Simulation summary

Formula & Symmetry & Theory & Remark & Single-crystal elastic constant C11 [GPa] & Single-crystal elastic constant C12 [GPa] & Single-crystal elastic constant C13 [GPa] & Single-crystal elastic constant C33 [GPa] & Single-crystal elastic constant C44 [GPa] \\
\hline
Y2PN2 & I4/mmm & MACE-MPA-0 (machine-learned potential) & doubtful: the cell is unstable against strain in DFT & 87.42 & 47.24 & 43.66 & 52.17 & -2.42 \\
CaIn$_2$O$_4$ (calcium indium oxide) & I4/mmm, #139 & DFT (PBEsol) & doubtful: the cell is unstable against strain in DFT & 237.8 & 43.44 & 87.00 & 335.9 & -10.09 \\